{"compound": "the reaction Mo(PhEt)2* + O* → Mo(cyclo[C(CHCH3)CHCHCHCHCH])(PhEt)* + OH* on Mo(110) precovered with 4.6 O per nm²", "system": "1.75 nm² cell, PhEt: ethylbenzene", "method": "rev-vdW-DF2", "remark": "this method missed its lab check on clean surfaces' barriers; the clean surface's cell may differ in width", "energy of the transition state less that on the clean surface, both relative to the gas [eV]": 0.79}
{"compound": "the reaction HCOOH* → CHOH* + O* on Ru(0001) precovered with 1.3 (EtCp) per nm²", "system": "1.59 nm² cell", "method": "optB88-vdW//rev-vdW-DF2", "remark": "the same calculation in rev-vdW-DF2 missed its lab check on clean surfaces' barriers; the clean surface's cell may differ in width", "energy of the transition state less that on the clean surface, both relative to the gas [eV]": 0.05}
{"compound": "reaction Rh(acac)(cod)* → Rh(CH3C(O)CHC(CH2)O)(cod)* + H* on Rh(111) precovered with 2.5 CH3 per nm²", "system": "1.57 nm² cell, acac: acetylacetonate, cod: 1,5-cyclooctadiene", "method": "r2SCAN+rVV10//rev-vdW-DF2", "remark": "the same calculation in rev-vdW-DF2 missed its lab check on clean surfaces' barriers; the search may have missed a lower arrangement of the layer; the slab's lower magnetic state isn't used", "energy of the transition state less that on the clean surface, both relative to the gas [eV]": 0.48}